DFT results

Compound; Case; Theory; Remark; Formation energy of the defect in the 0 charge state [eV]
single absorbed water molecule (intact H₂O or 2 OH) in bulk amorphous In-Ga oxide, In:Ga = 2:1; at a site beside a void where it rests at charge 0 as two hydroxyls, with O bonded to Ga at 2.05 Å, In at 2.15 Å, In at 2.35 Å, and O bonded to Ga at 2.10 Å, In at 2.13 Å, In at 2.23 Å, Fermi level at the conduction band minimum, against water vapour; HISS; "a learned potential made the glass; not checked against measurements, and a related check on crystals missed; without dispersion; one site in one model"; -0.36